Calculated properties

compound  symmetry  system  method  specific surface energy [J/m2]
NbGa  I4_1/amd, No. 141  (001) surface, 19.7 Å slab  r2SCAN+D3(BJ)-ATM  2.60